At the HSE06 level, Se on Si's site next to a vacancy of Si in diamond cubic Si (space group Fd-3m) (charge 0, spin 1, about C3v symmetry, nucleus: Se with 3 Si at 2.43 Å, part of the defect, 3.71 Å from the atom with the most spin) (remark: the ground state is unsure; the isotropic part lacks core polarization; in a test radical the isotropic part was over 25% off the all-electron value) shows a smallest-magnitude principal Se-77 HFCC of -28.0 MHz, a selenium-77 hyperfine interaction tensor eigenvalue with the second-largest absolute value of -29.6 MHz and a principal ⁷⁷Se hyperfine coupling constant (largest in magnitude) of -29.6 MHz.

At the HSE06 level, O-site Se in indium gallium zinc oxide (InGaZnO4) (space group P2/m, No. 10) (Ga and Zn ordered in rows, charge +1, spin 1/2, on the O site with 2 Ga and 2 Zn at a mean 2.03 Å, about Cs symmetry, nucleus: Se with 2 Ga at 2.33 Å and 2 Zn at 2.35 to 2.51 Å, part of the defect and with the most spin) (remark: this charge is never the stable one; the isotropic part lacks core polarization; in a test radical the isotropic part was over 25% off the all-electron value) shows a smallest-magnitude principal Se-77 HFCC of -253 MHz, a selenium-77 hyperfine interaction tensor eigenvalue with the second-largest absolute value of -256 MHz and a principal ⁷⁷Se hyperfine coupling constant (largest in magnitude) of 748 MHz.